{"compound": "a-InGaZnO4 at a low density of 4.75 g/cm³", "system": "Zn atom (bonded to 4 O at 1.82 to 2.04 Å), defect-free quenched configuration #5", "method": "LAK on r2SCAN geometries", "remark": "such values missed their lab check; a learned potential made the glass", "quadrupole coupling C_Q of ⁶⁷Zn [MHz]": -29.3}
{"compound": "the reaction RuO(C6H6)* → Ru(C6H6)* + O* on Ru(0001)", "method": "harmonic transition-state theory on r2SCAN+rVV10//rev-vdW-DF2", "remark": "the same calculation in rev-vdW-DF2 missed its lab check on barriers", "log10 of the forward rate constant in s⁻¹ (200 °C)": 9.1, "log10 of the forward rate constant in s⁻¹ (300 °C)": 9.9, "log10 of the forward rate constant in s⁻¹ (400 °C)": 10.5, "log10 of the backward rate constant in s⁻¹ (300 °C, per site at unit coverages)": 5.0}
{"compound": "amorphous SiO2 with 4.1 Si-CH3 per nm²", "system": "etch step (*O)3Si(CH3) + HF(g) + NH3(g) → (*O)3SiF + CH4(g) + NH3(g) (HF replacing CH3, with NH3 as the proton's relay), at the Si that starts bonded to O at 1.62, O at 1.64, O at 1.67 and C at 1.85 Å, whose 1.85 Å bond breaks, 1.45 nm² cell", "method": "r2SCAN+rVV10", "remark": "may include the release of crowding strain; one patch of a glass that a learned potential made; one site of one small amorphous model", "highest occupied level of the slab (after the step, with any gaseous product gone, relative to vacuum) [eV]": -7.53, "lowest unoccupied level of the slab (after the step, with any gaseous product gone, relative to vacuum) [eV]": -1.34, "change in the cell's outward dipole (after the step, with any gaseous product gone, from the surface before the step) [e Å]": -0.19}
{"compound": "rearranged form of bare monoclinic HfO2(001), after replacing 2.8 O per nm² by S", "system": "periodic surface cell, 1.05 nm² in area", "method": "r2SCAN+rVV10", "mean Bader charge (added S bonded to 2 Hf) [e]": -1.18, "mean S-Hf bond length (added S bonded to 2 Hf) [Å]": 2.514}
{"compound": "Si(001)-(2×1):H surface, apart from the reacting sites", "system": "reaction SiCl3* + H* → SiCl2* + HCl(g) (elimination from an adsorbed fragment; the group's Cl leaves with the other site's H, and its Si atom bonds to that site) at the two atoms of one dimer (Si-SiCl3 and Si-H), slab model with a 2.36 nm² lateral cell", "method": "ωB97M-V//r2SCAN+rVV10 with a CCSD(T) cluster correction", "remark": "not checked against measurements", "reaction energy (to the separated products) [eV]": 2.48, "reaction energy (to the adsorbed products, before desorption) [eV]": 2.26, "desorption energy of the gaseous product [eV]": 0.22}
{"compound": "H-transfer step from adsorbed CH3CH2C(O)CHCHCHCH to the Mo(110) surface, CH3CH2C(O)CHCHCHCH* → CH3CH2C(O)CHCHCCH* + H*", "method": "RPBE//rev-vdW-DF2", "activation barrier from the adsorbed reactant [eV]": 0.41}